First-principles data

According to DFT (LDA), cubic intermetallic AuIn2 (No. 225) has a formation enthalpy of -0.30 eV/atom. In the lab, it shows a formation enthalpy of -18 kcal/mol (298.15 K).
According to rSCAN, rhombohedral Al5As2P2Sb (No. 160) (remark: doubtful: it includes the strain energy of another functional's geometry) has a formation enthalpy of -0.57 eV/atom.
At the DFT-HSE06 level, rhombohedral MgPb2ZnTe4 (magnesium lead zinc telluride) (No. 160) shows a formation enthalpy of -0.52 eV/atom.
According to r2SCAN+D3(BJ)-ATM, Ca3P2O8 (C2/m) has a formation enthalpy of -3.17 eV/atom. Measurements on Ca3P2O8 (phase not stated) find a formation enthalpy of -4119 kJ/mol (298 K).
According to mBEEF, cubic intermetallic Ti3In (No. 223) has a formation enthalpy of -0.19 eV/atom.
At the DFT-HSE06 level, trigonal Cu2CrO2 (copper chromium oxide) (No. 164) (remark: not the ground state) shows a formation enthalpy of -1.23 eV/atom.
According to DFT-HSE06, tetragonal Be2GeP4Si (No. 82) has a formation enthalpy of -0.40 eV/atom.
At the BEEF-vdW level, cubic intermetallic SrCa3Rh (No. 221) shows a formation enthalpy of -0.22 eV/atom.
At the DFT-PBEsol level, tetragonal Al2S2Se (No. 109) shows a formation enthalpy of -0.98 eV/atom.
According to DFT-HSE06, MgCo4Te2Se3 (P1) (remark: doubtful: it includes the strain energy of another functional's geometry) has a formation enthalpy of -0.20 eV/atom.
According to DFT-r2SCAN, Cs3ScF6 (I4/m) has a formation enthalpy of -3.55 eV/atom.
According to DFT-HSE06, orthorhombic GeMgO3SZn2 (No. 25) has a formation enthalpy of -1.37 eV/atom.
At the TPSS level, tetragonal intermetallic Ti4AgZn (No. 123) (remark: doubtful: it includes the strain energy of another functional's geometry) shows a formation enthalpy of -0.11 eV/atom.
According to optB88-vdW, Mg2AgInSe4 (Cm) (remark: doubtful: it includes the strain energy of another functional's geometry) has a formation enthalpy of -0.84 eV/atom.
At the MACE-MPA-0 (machine-learned potential) level, Ag2BiGaSe4 (I-4) shows a formation enthalpy of -0.33 eV/atom.
According to vdW-DF-cx, rhombohedral Ti4ZrMo3C4 (titanium zirconium molybdenum carbide) (No. 160) (remark: doubtful: it includes the strain energy of another functional's geometry) has a formation enthalpy of -0.46 eV/atom.
According to DFT-r2SCAN, InGa3PSb3 (Pmm2) has a formation enthalpy of -0.22 eV/atom.
According to DFT (LDA), tetragonal AlGa2PSb2 (No. 119) (remark: doubtful: it includes the strain energy of another functional's geometry) has a formation enthalpy of -0.17 eV/atom.
At the DFT-r2SCAN level, rhombohedral Pb2HgSn2S5 (lead mercury tin sulfide) (No. 166) shows a formation enthalpy of -0.45 eV/atom.
According to DFT-PBEsol, tetragonal intermetallic Mg2ScNi3 (No. 123) has a formation enthalpy of -0.25 eV/atom.
At the BEEF-vdW level, rhombohedral NaAlSe2 (sodium aluminum selenide) (No. 166) shows a formation enthalpy of -0.99 eV/atom.
According to DFT-r2SCAN, cubic intermetallic ScNbAl4 (No. 216) has a formation enthalpy of -0.48 eV/atom.
According to DFT-HSE06, Ti2CrN (R-3m) (remark: doubtful) has a formation enthalpy of -0.83 eV/atom.
At the PET-MAD-S 1.6 (machine-learned potential) level, α-rubidium azide shows a formation enthalpy of -0.23 eV/atom. As measured, it has a formation enthalpy of -0.0011 eV/atom (298 K).